Calculated properties

Within r2SCAN, the $\mathrm{Y_{Al}}$–$\mathrm{Zn_{Al}}$ complex in wurtzite AlN (charge -1) (remark: such values missed their lab check, which had only other elements) is found to have an Al 2p initial-state CLS (binding-energy scale, perfect-crystal reference) of one atom at a distance of 2.7 Å from the defect centre of -0.74 eV, an Al 2p initial-state CLS (binding-energy scale, perfect-crystal reference) of one atom at a distance of 3.4 Å from the defect centre of -0.56 eV, an Al 2p initial-state CLS (binding-energy scale, perfect-crystal reference) of one atom at a distance of 3.8 Å from the defect centre of -0.49 eV, an initial-state Al 2p core-level binding-energy shift relative to the perfect crystal, averaged over 2 atoms 4.1 Å from the defect center of -0.57 eV and an initial-state Al 2p core-level binding-energy shift relative to the perfect crystal, averaged over 2 atoms 4.4 Å from the defect center of -0.57 eV. Within r2SCAN-D4/SMD//B3LYP-D4, the aqueous cleavage of the Sn-O bond of Sn(OH)3-OSn(OH)3 (a cluster model of SnO2) by HF2⁻ (no further explicit waters, etchant at 1 mol/L, a path on which the metal first binds the new group) (remark: this method missed its lab check; the metal has fewer neighbors than in many solids, so may react far more easily than its film; the metal may hold too few waters; with so few waters the barrier may be far off; ωB97M-V's barriers on metals are below measured ones; forms with a further bridge, which can be much lower, were left out) is found to have a Gibbs free energy barrier at 25 °C (largest rise from the reactants or any preceding minimum) of 42.1 kJ mol⁻¹ and a base-10 logarithm of the per-bond Eyring rate in s⁻¹ at 25 °C and an etchant concentration of 1 mol L⁻¹ of 5.4. Within r2SCAN, beryllium diffusion via vacancies in AlCTi$_2$ in P6$_3$/mmc (on Al's site, paired with a vacancy of Al) (remark: this method missed its lab check; diffusion in real samples may be far faster) is found to have an activation energy of diffusion with equilibrium vacancies, referenced to bulk Al of 3.88 eV. Within r2SCAN+rVV10, the etch step (*N)2(*NH)Si(CH3) + HF(g) + H2O(g) → (*N)2SiF(CH3)···*NH2 + H2O(g) (HF adding across the Si-N back bond (to *NH), with H2O as the proton's relay) on β-Si3N4(0001) with 6.0 NH2 and 6.0 NH per nm² (1.50 nm² cell) (remark: not checked against measurements) is found to have a reaction energy ΔE$_r$ (free reactants → free products) of 0.55 eV, a net energy change from separated reactants to separated products at the best site located of 0.37 eV and a ΔE (separated reactants → adsorbed products) of -0.20 eV. Within BEEF-vdW on rescaled rev-vdW-DF2 geometries, Ir substituting for one Ta atom at a depth of 4.0 Å in Al-terminated Al$_3$Ta(110) (remark: the same calculation in rev-vdW-DF2 missed its lab check on pure metals) is found to have a substitution energy of Ir for Ta relative to bulk Ir and bulk Ta of -0.15 eV. Within RPBE on rescaled r2SCAN geometries, the $\mathrm{I_{i}}$ defect in AlN$_2$Ti in I4$_1$/amd (most stable site, I taken from HI with release of H2) (remark: not checked against measurements; the small cell strains the interstitial, raising its energy) is found to have a solution energy without ZPE correction of 13.58 eV and a solution energy including r2SCAN zero-point energy of 13.62 eV. Within r2SCAN-D4//ωB97X-D3(BJ), the gas-phase proton-transfer reaction NbCl$_4$F + HF → NbCl$_3$F$_2$ + HCl (remark: the same calculation in ωB97M-V missed its lab check on transition metals' reaction enthalpies) is found to have an enthalpy change of the reaction at 298 K of -35.9 kJ mol⁻¹. a Ga vacancy with added 2 H near the interface of SiO2 on the polar faces of GaN (3.3 Å into the GaN from interface 1, the Ga face, (0001), of GaN against SiO2) was studied in HSE06 (remark: one site in one model), where its integrated spin density in charge state 0 equals 1 Bohr magnetons and its largest Hirshfeld-projected spin on any one atom, an N atom, charge state 0 equals 0.74 Bohr magnetons. A Si dangling bond (backed by three Si, a centre of the Pb family) with B in place of the Si (charge -1; spin moment 1 μB; 1.1 Å into the Si from the interface; nearest its centre are B at 0.0 Å, Si at 1.9 Å and Si at 2.0 Å) in a stack of SiO2 on Si(001) (model 3) was studied in PBEsol on HSE06 geometries (remark: atoms' shifts narrowly missed their lab check; one small model of the interface), where its initial-state shift in the 1s binding energy of one oxygen atom caused by the defect centered 4.2 Å away equals -0.30 eV. the wet chemical oxidation of the Ge-Si bond in SiGe (cluster model Ge(SiH$_3$)(OH)$_2$-SiH$_3$) by aqueous H$_2$O$_2$ (1 further explicit water, etchant at 1 mol/L, multistep oxidation) was studied in r2SCAN-D4/SMD//B3LYP-D4 (remark: this method missed its lab check; the change with temperature is unreliable; ωB97M-V's barriers for Ge and SiGe are far above those from measured etch rates), where its base-10 logarithm of the per-bond Eyring rate in s⁻¹ at 80 °C and an etchant concentration of 1 mol L⁻¹ equals -0.4. Within transition-state theory on PBEsol with r2SCAN+rVV10's prefactor, a single hafnium adatom at the B-type step edge, with its triangular microfacet, on copper (111) (remark: the same calculation in r2SCAN+rVV10 missed its lab check on barriers; the adatom is metastable, as it's lower once it enters or rearranges the surface; the prefactor is assumed, and may be tenfold off; only a scale, as the barrier is under 3 kT) is found to have a single-path rate of adatom descent at the step via atomic exchange at 25 °C of 2e+11 s⁻¹, a single-path rate of adatom descent at the step via atomic exchange at 100 °C of 3.1e+11 s⁻¹, a single-path rate of adatom descent at the step via atomic exchange at 250 °C of 5e+11 s⁻¹ and a single-path rate of adatom descent at the step via atomic exchange at 400 °C of 6.4e+11 s⁻¹. gaseous SiMe3(CF3) (name: trimethyl(trifluoromethyl)silane) was studied in G0W0@ωB97X-D3(BJ)//ωB97X-D3(BJ) (remark: not checked against measurements), where its IE of occupied level 13, numbered from the top with degenerate levels merged equals 22.6 eV, its IE of occupied level 14, numbered from the top with degenerate levels merged equals 22.8 eV, its IE of occupied level 15, numbered from the top with degenerate levels merged equals 23.7 eV, its IE of occupied level 16, numbered from the top with degenerate levels merged equals 37.6 eV and its IE of occupied level 17, numbered from the top with degenerate levels merged equals 40.0 eV. an unsupported (111) nanosheet comprising 6 cationic layers of m-HfO$_2$ (P21/c) (bare, doped with 1 Ti for Hf per 49 Å² cell, dopants in the outermost cation layer) was studied in LDA on r2SCAN+rVV10 geometries (remark: not checked against measurements), where its solution energy with chemical potentials set by rutile TiO$_2$ and m-HfO$_2$ equals -0.043 eV per Ti and its change in vacuum-level offset upon doping (face nearer the dopants minus far face) equals 0.23 eV. the reaction SiHCl3* → SiCl3* + H* on Si-terminated CoSi2(111) precovered with 3.6 CO per nm² (1.12 nm² cell) was studied in harmonic transition-state theory on r2SCAN+rVV10//rev-vdW-DF2 (remark: the same calculation in rev-vdW-DF2 missed its lab check on clean surfaces' barriers; may be too fast, as any rise to the separated fragments isn't counted), where its log10 k$_f$(200 °C) in s⁻¹ equals 3.3, its log10 k$_f$(300 °C) in s⁻¹ equals 4.9, its log10 k$_f$(400 °C) in s⁻¹ equals 6.0 and its log10 of the probability of reaction per impinging gas molecule at 300 °C, provided the layer does not block it equals -7.1. Within r2SCAN, the $\mathrm{B_{i}}$ defect in BN in F$\bar{4}$3m (charge 0, C2v symmetry, atom: the defect's B, with 1 N and 2 B as neighbours) is found to have a largest principal self-force constant with all other atoms frozen of 78.8 eV/Å², an on-site force constant along the intermediate principal axis (all other atoms fixed) of 42.8 eV/Å² and a self-force constant along the softest principal axis with the rest of the lattice frozen of 11.1 eV/Å². Within HSE06, the $\mathrm{B_{Si}}$–$\mathrm{Ge_{Si}}$ complex in 4H-CSi (4H polytype, charge 0, spin 1/2, on the hexagonal site of Si and the hexagonal site of Si, about C1 symmetry, nucleus: Si with 4 C at 1.86 to 1.89 Å, 1.86 Å from the atom with the most spin, the lower in isotropic coupling's size of 2 such) is found to have an atomic spin population (Voronoi partitioning) of 0.005 electrons, a local s-channel spin population (PAW-sphere projection) of -0.003 electrons, a site-projected net spin of p character (PAW sphere) of -0.007 electrons and an integrated d spin density inside the atomic PAW sphere of 0.009 electrons. Within ωB97M-V/C-PCM//B3LYP-D4, the aqueous cleavage of the Si-C bond of Si(OH)3-CH3 (a cluster model of a low-k organosilicate) by water (4 further explicit waters, in pure water, direct path with no adduct) (remark: this method missed its lab check) is found to have a Gibbs free energy barrier at 25 °C (largest rise from the reactants or any preceding minimum) of 213.4 kJ mol⁻¹ and a common logarithm of the transition-state theory (TST) rate per bond per second in pure water at 25 °C of -24.6. The band of the torsion of OH bonded to Si (mixed with the torsion of NH2 bonded to N; 3 modes per cell) at the reacting site after the step O-MoCl4* + N2H4 → O-MoCl3(NHNH2)* + HCl (earlier: MoCl5 binds at O-H and loses Cl as HCl) on alpha-cristobalite SiO$_2$ (101) surface carrying 4.9 × 10¹⁴ single silanols/cm² (1.6 nm² cell) was studied in r2SCAN+rVV10 (remark: the product may have lower forms; less sure, as it couples to atoms that were held), where its participation of the named motion in the band equals 62 %. A C atom (bonded to 3 H and C; one of 2 alike) of intact adsorbed Mg(EtCp)2 on hydroxylated α-Al$_2$O$_3$(0001) surface with 15.3 bridging OH groups per nm² (coverage 0.73 per nm²) was studied in r2SCAN ΔSCF on r2SCAN+rVV10 geometries (remark: its lab check passed, but had no case like this; partly dissociated, with a bond stretched by over 18%), where its C 1s BE (vs. E$_{vac}$ of the adsorbate-free surface, one-point calibration to experiment) equals 288.18 eV. layered hexagonal (held flat) ZnO with Cd on 8.33% of the cation sites (clamped to the wurtzite phase's (0001) plane at -1% biaxial strain, one quasi-random Zn44Cd4O48 cell) was studied in LDA (remark: not checked against measurements), where its a lattice parameter equals 3.185 Å and its lattice parameter c equals 4.833 Å. Within r2SCAN on r2SCAN+rVV10 geometries, the reaction Zn-O + H2S → Zn-SH + H-O of one molecule with one Zn-O bond in amorphous phase of InGaZnO$_4$ (at one 1.97 Å bond picked for a low transition state and for a low product, with the attacked Zn bonded to 4 O, and the leaving O to 2 Zn and 2 In at angles of 84°, 113° and 166° to the bond) (remark: barely checked against measurements; a learned potential made the glass; other bonds change too; probably about 0.2 eV too low, to judge by coupled cluster on molecules; the search is unsure in glasses with a metal; the attacked bond doesn't fully break) is found to have a saddle-point energy (isolated molecule + pristine glass taken as zero) of 1.64 eV. Within rev-vdW-DF2, Rh in place of one Co atom 0.1 Å below the Co/Si-terminated CoSi(100) surface (remark: this method missed its lab check on pure metals; the clean slab may be magnetic) is found to have a Rh_Co defect formation energy (μ_Rh from solid Rh, μ_Co from ferromagnetic bulk Co) of -0.73 eV. An O atom (bonded to 1 In and 2 Ga at 1.86 to 2.15 Å) (the lower in coupling of 2 such) in a-In-Ga-O (cation ratio In:Ga = 2:1) (defect-free, quenched sample 4) was studied in LAK on r2SCAN geometries (remark: such values missed their lab check; a learned potential made the glass), where its ¹⁷O quadrupole coupling C_Q (eQV_zz/h) equals 5.59 MHz. Within LAK ΔSCF on r2SCAN geometries, a hydroxyl's O at interstitial H (charge +1) in amorphous InGaZnO_x (In/Ga/Zn molar ratio 1/2/1) (remark: a learned potential made the glass; without the cell's charged background, about 0.2 eV higher per unit of positive charge; some sites include a lasting rearrangement of the glass) is found to have an avg. ΔBE(O 1s) (32 sites, vs. mean O BE of the defect-free film) of 1.61 eV, an O 1s BE shift vs. the defect-free film's O mean (lowest of 32 sites) of 0.92 eV, an O 1s core-level binding energy shift relative to the O average in the defect-free film (maximum over 32 sites) of 2.46 eV, a mean O 1s binding energy of the 8 sites bound to 2 Ga minus that of all O atoms in the defect-free film of 1.91 eV, a ΔBE(O 1s) vs. the defect-free film's O mean, avg. of the 5 sites bonded to 1 Ga + 1 Zn of 1.57 eV and a ΔBE(O 1s) vs. the defect-free film's O mean, avg. of the 3 sites bonded to 2 In + 1 Zn of 1.47 eV.